DFT results

formula & space group & case & theory & remark & result \\
\hline
Cs₄KCuO₂Te & P4/mmm, #123 & - & HSE06 & - & calculated band gap 2.02 eV \\
La₂STe₂(100) & Cmc2₁, #36 & 9.0 Å slab & rev-vdW-DF2 & - & calculated smallest direct gap 1.127 eV \\
PtNi₃Al₄ & I4/mmm, #139 & - & r²SCAN & - & energy of formation -0.76 eV/atom \\
Ba₂MgAl₇ & P-4m2, #115 & V_Al⁰ (site 3 of 5), 30-atom supercell, elemental reference states & MACE-MPA-0 (machine-learned potential) & - & defect formation energy 1.14 eV \\
TiCu₃O₄(010) & Cm, #8 & 7.3 Å slab & HSE06 & doubtful: it includes the strain energy of another functional's geometry & surface energy 0.48 J/m2 \\
Fr₂PtH₂ & I4/mmm, #139 & Co_Pt, sublattice concentration 1/5 & r²SCAN & - & net spin moment of the cell 1 μB; largest spin moment on one atom 1.156 μB \\
LiCd₂GaSeS₃ & Cm, #8 & - & GGA-PBEsol & - & mean electron mass 0.19 m_e \\
TaMoN & P4/nmm, #129 & - & WC & - & density of states within about 0.4 eV of the Fermi level 0.288 states/eV per atom \\